[GGA-PBEsol] Li3As (P63/mmc): calculated band gap = 0.54 eV
[rSCAN] MgZrRuRh (P4mm): calculated band gap = 0.00 eV
[RS-DDH] Cs3NaMoWO8 (P3m1), +1% biaxial strain in the (0001) plane, other dimensions held: calculated band gap = 7.95 eV
[HSE06 hybrid DFT] LiHSe (Cc): calculated band gap = 3.84 eV
[HSE03] LaMn2Ge2N (Cmmm), +2% biaxial strain in the (001) plane: calculated band gap = 0.00 eV
[HSE06 hybrid DFT] Zr4CN2 (I4/mmm): calculated band gap = 0.00 eV
[WC] Ca2Ir2GaSi (P4mm): calculated band gap = 0.00 eV
[HSE06+D3(BJ)] H3BOF4 (P-1), at 4.5 GPa: calculated band gap = 10.78 eV
[GW (G₀W₀@r2SCAN)] BaCu2HfS4 (I222): calculated band gap = 2.17 eV
[DD-PBE0+SOC] Lu3AgO6 (P2/m): calculated band gap = 2.39 eV
[HSE06 hybrid DFT] HfPd4Au (F-43m): calculated band gap = 0.00 eV
[HSE06 hybrid DFT] Pb3SnSeTe3 (P4/mmm), +1% biaxial strain in the (001) plane: calculated band gap = 0.24 eV
[HSE12s] NaAg3HfS4 (P-43m), +2.25% shear strain between [001] and [110]: calculated band gap = 2.49 eV
[HSE06 hybrid DFT] tetragonal zircon BiVO4 (I41/amd), +1.6% uniaxial strain along [100]: calculated band gap = 3.95 eV
[HSE06 hybrid DFT] Cd2GeO4 (I-42m): calculated band gap = 3.07 eV; vs experiment: Cd2GeO4 (amorphous): optical gap = 3.4 eV
[HSEsol] In2AlP3 (Cmc21): calculated band gap = 2.15 eV
[mBEEF] ZrSn2Se6 (R-3) (remark: doubtful: so small a gap may close between the k-points): calculated band gap = 0.03 eV
[HSEsol] Hf5BN4 (I4/m): calculated band gap = 0.00 eV
[r2SCAN0] Ga5AsSb4 (I-4m2): calculated band gap = 1.29 eV; vs experiment: GaAs0.2Sb0.8 (alloy, F-43m): band gap = 0.68 eV (polycrystal, 300 K, optical)
[vdW-DF-cx] ZnGaAsS (R3m), +2.25% biaxial strain in the (0001) plane: calculated band gap = 1.01 eV
[HSE06 hybrid DFT] Ta2AgGa5 (P4/mmm): calculated band gap = 0.00 eV
[HSE12s] MgInGa4Se8 (F-43m): calculated band gap = 0.00 eV
[HSE06 hybrid DFT] ScAl4As5 (I-4): calculated band gap = 2.31 eV
[DFT-LDA] Be2Pb3S3Se2 (R-3m): calculated band gap = 0.00 eV
[TPSS] CrB-type CaSi, -1% uniaxial strain along [100]: calculated band gap = 0.00 eV
[r2SCAN+SOC] W3Ti (Fm-3m): calculated band gap = 0.00 eV
[HSE06 hybrid DFT] BaAlGaB2O7 (R3), +2.4% uniaxial strain along [11-20]: calculated band gap = 6.08 eV
[HSE06 hybrid DFT] InGaAlAs3 (Cc), on the lattice of InGaAlP3: calculated band gap = 1.91 eV
[M06-SX] SiGe (Fmmm), at 3 GPa: calculated band gap = 0.28 eV; vs experiment: Si0.5Ge0.5 (alloy, amorphous): optical gap = 1.43 eV (film, hydrogenated a-Si,Ge:H, about 50 at.% Ge, magnetron sputtered, Tauc plot)
[QSGW] NaRuF6 (P312): calculated band gap = 7.29 eV
[HISS+SOC] Al5P2AsSb2 (R3m), -1% biaxial strain in the (0001) plane: calculated band gap = 0.80 eV
[GGA-PBEsol] CsSrP (R-3m): calculated band gap = 0.00 eV